crystal	space group	system	method	work function Φ [eV]
tetragonal Al1 Fe3 (100) surface	No. 139	10.0 Å thick	r²SCAN	4.80